First-principles data

Lu2W3O12 (space group Pbcn) was studied in HSE, where its calculated direct gap Eg^dir equals 6.34 eV, its calculated band gap in the presence of spin-orbit coupling equals 6.27 eV, its density ρ equals 5.21 g/cm^3 and its energy relative to competing phases equals -65 meV atom⁻¹.